Calculated properties

Calculations on the (20-1) surface of MgAu4Al (C2/m) (ending in half a plane of Au over Mg and, on the other side, ending in half a plane of Au over Au and Al) with r²SCAN yield an average surface energy of 1.18 J m-2 and a directionally averaged mean tensile surface stress f of 1.3 N/m. With r²SCAN, we obtain for the (11$\bar{2}$1) facet of URhIn (P$\bar{6}$2m) (terminated by a half layer of RhIn over U and, on the other side, terminated by a half layer of RhIn over 2 Rh) an average surface energy of 1.22 J m-2 and a directionally averaged mean tensile surface stress f of 0.8 N/m. With r²SCAN, we obtain for the (10$\bar{1}$0) facet of CoNi$_{7}$ (P$\bar{6}$m2) (terminated by 2 Ni over 2 Ni and 2 Ni and, on the other side, terminated by CoNi over 2 Ni) an average surface energy of 2.19 J m-2 and a directionally averaged mean tensile surface stress f of 1.7 N/m. With r²SCAN, we obtain for the (110) surface of Ta6SnSb (Pm-3) (ending in SnSb over 2 Ta and, on the other side, ending in 2 Ta over 2 Ta and 2 Ta) an average surface energy of 2.16 J m-2 and a directionally averaged mean tensile surface stress f of 3.4 N/m. Calculations on the (001) facet of NdCrOSe$_{2}$ (C2/m) (terminated by Se over Cr and, on the other side, terminated by NdSe over O) with r²SCAN yield an average surface energy of 0.88 J m-2 and a directionally averaged mean tensile surface stress f of 1.1 N/m. With r²SCAN, we obtain for the (111) facet of UMn$_{2}$ (Fd$\bar{3}$m) (terminated by U over Mn and, on the other side, terminated by 3 Mn over U) an average surface energy of 1.66 J m-2 and a directionally averaged mean tensile surface stress f of 1.4 N/m. Calculations on the (001) facet of LaRh$_{2}$P$_{2}$ (P4/nmm) (terminated by a half layer of P over La and, on the other side, terminated by a half layer of P over 2 Rh) with r²SCAN yield an average surface energy of 1.35 J m-2 and a directionally averaged mean tensile surface stress f of 0.1 N/m. With r²SCAN, we obtain for the (0001) surface of HfIrSn (P-62m) (ending in Hf3Ir over Ir2Sn3 and, on the other side, ending in Ir2Sn3 over Hf3Ir) an average surface energy of 1.83 J m-2 and a directionally averaged mean tensile surface stress f of 0.5 N/m. Calculations on the (0001) surface of BiMg2MnO6 (R3) (ending in Mg over 3 O and Mn and, on the other side, ending in Bi over 3 O) with r²SCAN yield an average surface energy of 0.58 J m-2 and a directionally averaged mean tensile surface stress f of 1.8 N/m. With r²SCAN, we obtain for the (113) surface of LaFeAsO (P4/nmm) (ending in Fe2As1.5 (out of Fe2As2) over La and, on the other side, ending in 0.5 As (out of Fe2As2) over La) an average surface energy of 1.12 J m-2, an unoccupied surface-state position below the conduction band edge of 0.16 eV and a directionally averaged mean tensile surface stress f of 0.3 N/m. Calculations on the (10$\bar{1}$1) facet of Sc$_{3}$Rh$_{4}$Cu (R$\bar{3}$m) (terminated by Cu over Rh and, on the other side, terminated by Rh over Sc, Rh, Sc, Rh and Sc) with r²SCAN yield an average surface energy of 2.03 J m-2 and a directionally averaged mean tensile surface stress f of 1.3 N/m. With r²SCAN, we obtain for the (210) facet of Zr$_{3}$TaC$_{4}$ (Pm$\bar{3}$m) (terminated by ZrTaC$_{2}$ over Zr$_{2}$C$_{2}$ and, on the other side, terminated by Zr$_{2}$C$_{2}$ over ZrTaC$_{2}$) an average surface energy of 2.49 J m-2 and a directionally averaged mean tensile surface stress f of 1.2 N/m. With r²SCAN, we obtain for the (112) facet of LaAlGe (I4$_{1}$md) (terminated by Al over La and, on the other side, terminated by Ge over La) an average surface energy of 0.93 J m-2 and a directionally averaged mean tensile surface stress f of 1.0 N/m. With r²SCAN, we obtain for the (100) facet of A15 Nb$_{3}$Ir (terminated by Nb over Nb$_{2}$Ir and, on the other side, terminated by Nb$_{2}$Ir over Nb) an average surface energy of 2.76 J m-2 and a directionally averaged mean tensile surface stress f of 3.4 N/m. Calculations on the (13-3) surface of Cu2SiSe3 (Cc) (ending in Cu2SiSe3 over Cu2SiSe3) with r²SCAN yield an average surface energy of 0.36 J m-2, an unoccupied surface-state position below the conduction band edge of 0.43 eV and a directionally averaged mean tensile surface stress f of 0.5 N/m. Calculations on the (40-1) surface of Ti2TeSe6 (C2/m) (ending in Se over Ti and, on the other side, ending in Se over Te) with r²SCAN+rVV10 yield an average surface energy of 0.30 J m-2 and a directionally averaged mean tensile surface stress f of 0.1 N/m.